Simulation summary

Task: estimate the PW91 result for a (110)-oriented rock-salt ZrN surface (thickness t = 11.4 Å).
Answer: work function 2.8 eV
Experiment gives ZrN (Fm-3m) a work function of 3.9 eV.

Task: estimate the DFT-PBEsol result for a (001)-oriented RuNi$_{2}$Cu$_{2}$ surface [#12] (thickness t = 12.2 Å).
Answer: work function 4.6 eV

Task: estimate the DFT-PBE result for a (11$\bar{2}$0)-oriented WC-type NbN surface (thickness t = 7.3 Å).
Answer: work function 4.0 eV
Experiment gives NbN (phase not stated) a work function of 3.92 eV.

Q: What does optB88-vdW give for a (010)-oriented PtPdGe$_{2}$ surface [#26] (thickness t = 18.4 Å)?
A: The work function is 5.0 eV.

Q: What does DFT (LDA) give for a 2D sheet of HfSeTe [#156] (2-layer) (remark: doubtful)?
A: The work function is 5.0 eV.

Task: estimate the DFT (LDA) result for a (100)-oriented ZrNiSi$_{2}$ surface [#31] (thickness t = 3.9 Å).
Answer: work function 4.4 eV

Task: estimate the DFT (r2SCAN) result for a (100) film of GaSb (about 11 Å thick, with P for the outermost Sb).
Answer: work function 4.6 eV

Q: What does DFT-PBE give for a (010)-oriented ordered TaAs$_{0.5}$P$_{0.5}$ surface [#44] (thickness t = 6.8 Å)?
A: The work function is 4.7 eV.

Q: What does DFT-PBEsol give for the (010) surface of CoNiGeSi [Pmc21] (11.6 Å film)?
A: The work function is 4.4 eV.

Q: What does DFT-PBE give for a (100)-oriented RuNbO$_{4}$ surface [#65] (thickness t = 13.0 Å)?
A: The work function is 5.0 eV.

Q: What does DFT-PBEsol give for a (11$\bar{2}$0)-oriented Nb$_{2}$CN surface [#166] (thickness t = 7.8 Å)?
A: The work function is 3.8 eV.

Task: estimate the DFT-PBE result for the (100) surface of VO$_{2}$(R) (thickness t = 6.8 Å).
Answer: work function 5.5 eV
When VO2 (P21/c) is measured, the work function is 4.81 eV.

Task: estimate the DFT-PBE result for a (111)-oriented Sc$_{3}$In surface [#221] (thickness t = 10.3 Å).
Answer: work function 3.8 eV

Q: What does DFT-PBE give for a (110)-oriented face-centered cubic Co surface (thickness t = 5.0 Å)?
A: The work function is 4.4 eV.
When Co (fcc, Fm-3m) is measured, the work function is 5 eV.

Q: What does DFT-PBE give for a (11$\bar{2}$0)-oriented TiWCP surface [#160] (thickness t = 6.3 Å)?
A: The work function is 4.0 eV.

Task: estimate the DFT (LDA) result for a (001)-oriented Ta$_{2}$VC$_{3}$ surface [#71] (thickness t = 13.7 Å).
Answer: work function 4.4 eV

Task: estimate the DFT-PBEsol result for a (110)-oriented CsCl-type TiZn surface (thickness t = 8.8 Å).
Answer: work function 4.6 eV

Q: What does DFT-PBE give for a thin film exposing the (110) face of PbBi (film thickness ~12 Å, {100}-oriented with respect to the parent cubic axes, Zn in place of the outermost Pb)?
A: The work function is 4.1 eV.

Task: estimate the hybrid DFT (HSE06) result for a neutral Bi-on-Te antisite defect (BiTe) (site 5 of 6) in a sheet of ScBiSb$_{2}$Te$_{6}$ (20-atom simulation cell) (remark: doubtful).
Answer: work function 5.7 eV

Q: What does r2SCAN+D3(BJ) give for a sheet of 2H-NbS2 [P63/mmc] (2 layers)?
A: The work function is 6.3 eV.

Task: estimate the DFT-PBEsol result for a thin film exposing the (110) face of CoAgAl$_{2}$ (film thickness ~8 Å, plane indexed on the ordered lattice, In replacing the outermost Al atoms).
Answer: work function 4.4 eV

Q: What does DFT-PBEsol give for a (110)-oriented Ni$_{3}$Sn$_{4}$ surface [#12] (thickness t = 11.4 Å)?
A: The work function is 4.5 eV.

Task: estimate the DFT-PBE result for the (100) surface of ε-Ti2N [P42/mnm] (19.8 Å film).
Answer: work function 3.3 eV

Q: What does DFT (r2SCAN) give for a (001)-oriented η-AuSn$_{4}$ surface [#68] (thickness t = 9.7 Å)?
A: The work function is 4.5 eV.

Q: What does DFT-PBEsol give for a (100)-oriented B19 WIr surface (thickness t = 11.1 Å)?
A: The work function is 5.2 eV.

Q: What does DFT-PBE give for a 2D sheet of CdFeBr$_{4}$?
A: The work function is 5.4 eV.

Task: estimate the DFT-PBEsol result for a (10$\bar{1}$0)-oriented ε-TaN surface [#189] (thickness t = 16.5 Å).
Answer: work function 4.4 eV
Experimentally, TaN (phase not stated) has a work function of 4.3 eV (film, approximate, gate metal).

Task: estimate the DFT (LDA) result for a (10$\bar{1}$0)-oriented CoNi$_{2}$Al$_{3}$ surface [#164] (thickness t = 3.5 Å).
Answer: work function 4.3 eV

Q: What does DFT (r2SCAN) give for a (001) film of Cu3Al2 (about 8 Å thick ({210} on the underlying cubic axes), with Sn for the outermost Al)?
A: The work function is 4.4 eV.

Q: What does DFT-PBE give for a thin film exposing the (0001) face of TaGe$_{2}$ (ca. 11 Å thick)?
A: The work function is 4.3 eV.

Q: What does DFT-PBEsol give for the (110) surface of TaNbC2 [P4/mmm] (8.9 Å film)?
A: The work function is 3.6 eV.

Q: What does DFT-PBEsol give for the (110) surface of B2 CoFe [Pm-3m] (11.9 Å film)?
A: The work function is 5.0 eV.